Simulation summary

Q: What does PBEsol ΔSCF on r²SCAN+rVV10 geometries give for a surface Al atom (bonded to 3 N, and to Cl of the adsorbate; 0.1 Å above the adsorbate-free surface's top heavy atom) beside reacted Cl2 (split into Cl (on Al) and Cl (on N)) on bare, unpassivated (10-10) AlN (surface coverage 1.08 nm⁻²) (remark: its lab check passed, but had no case like this; other products may be lower)?
A: The core-level Al 2p3/2 binding-energy shift (relative to the substrate's own line) is 1.01 eV.

Q: What does r²SCAN ΔSCF on r²SCAN+rVV10 geometries give for a surface Al atom (bonded to 3 O, and to O of the adsorbate; 0.3 Å above the adsorbate-free surface's top heavy atom; one of 3 alike) beside intact adsorbed Ti(OMe)4 on bare α-Al2O3(0001) (coverage 0.73 per nm²) (remark: its lab check passed, but had no case like this)?
A: The core-level Al 2p3/2 binding-energy shift (relative to the substrate's own line) is -0.14 eV, the initial-state part of the Al 2p3/2 shift (relative to the substrate's own line) is -0.42 eV and the final-state (screening) part of the Al 2p3/2 shift (relative to the substrate's own line) is 0.28 eV.